Computed values

HSE06 on r2SCAN geometries predicts that an H atom (neighbours In at 1.91 Å (which has 5 O), In at 2.09 Å (5 O); nearest O at 2.55 and 2.90 Å) at interstitial H (charge -1; as H on metal; nearest metals In at 1.9 Å, In at 2.1 Å, In at 3.6 Å, In at 3.7 Å and In at 3.8 Å) in amorphous In-Zn-O with In:Zn = 2:1 (remark: such values missed their lab check, which had only other elements; a learned potential made the glass; usually not the lowest form at this charge) has a ²H quadrupole coupling constant C_Q of 0.035 MHz and an electric field gradient asymmetry parameter of 0.60.
r2SCAN+rVV10 predicts that the etch step (*Si)SiI3 + H2O(g) → *SiH + SiI3(OH)(g) (H2O breaking the last Si-Si back bond) on Si(111), with one H on each top Si atom (1.15 nm² cell) (remark: not checked against measurements) has an adsorption energy E_ads before reaction (negative = exothermic) of -0.23 eV, a relative energy of the separated products (separated reactants = 0) of -0.56 eV, a reaction energy from separated reactants to adsorbed products of -0.94 eV and a desorption energy of the gas-phase product of 0.38 eV.